Computed values

Task: estimate the hybrid DFT (HSE06) result for a Sb–Si defect pair (Sb_Si–Si_i) in diamond cubic Si (Fd-3m) (spin state with total moment 1 μB for defect charge 0 and 0 μB for defect charge -1) (remark: it has rearranged away from the named sites).
Answer: configuration coordinate displacement ΔQ for the 0/-1 transition 0.97 amu^½ Å and largest single-atom relaxation between charge states 0 and -1 0.07 Å